iridium (Fm-3m, cubic), Ar interstitial, under 1 bar of Ar, if no compound forms / r2SCAN (remark: not checked against measurements; the small cell strains the interstitial, raising its energy) / log₁₀ ceq (dissolved Ar atoms per host atom, T = 100 °C) -219.9 / log₁₀ ceq (dissolved Ar atoms per host atom, T = 400 °C) -125.1 / log₁₀ ceq (dissolved Ar atoms per host atom, T = 800 °C) -81.1